Calculated properties

At the r²SCAN level, TiPd9Bi2 [P4/mmm] (remark: metallic, and in good metals electrons carry most of the heat) shows a bulk-to-shear modulus ratio of 3.66, a longitudinal wave velocity of 4.15 km s⁻¹, a sound velocity vT (shear mode) of 1.86 km s⁻¹, an average sound velocity of 2.09 km s⁻¹, a Debye temperature TD of 245 K and a minimum lattice contribution to the thermal conductivity of 0.68 W/(m K).

At the r²SCAN level, NiCu3 [Pnma, #62] (remark: metallic, and in good metals electrons carry most of the heat) shows a bulk-to-shear modulus ratio of 2.82, a longitudinal wave velocity of 5.33 km s⁻¹, a sound velocity vT (shear mode) of 2.62 km s⁻¹, an average sound velocity of 2.94 km s⁻¹, a Debye temperature TD of 392 K and a minimum lattice contribution to the thermal conductivity of 1.2 W/(m K).

According to r²SCAN, NiCuAuIn [F-43m, #216] (remark: metallic, and in good metals electrons carry most of the heat) has a bulk-to-shear modulus ratio of 5.21, a longitudinal wave velocity of 3.91 km s⁻¹, a sound velocity vT (shear mode) of 1.53 km s⁻¹, an average sound velocity of 1.73 km s⁻¹, a Debye temperature TD of 211 K and a minimum lattice contribution to the thermal conductivity of 0.64 W/(m K).

At the r²SCAN+rVV10 level, C26H36Cd2N2S6 [P-1, #2] shows a bulk-to-shear modulus ratio of 2.36, a longitudinal wave velocity of 3.36 km s⁻¹, a sound velocity vT (shear mode) of 1.75 km s⁻¹, an average sound velocity of 1.96 km s⁻¹, a Debye temperature TD of 262 K and a minimum lattice contribution to the thermal conductivity of 0.77 W/(m K).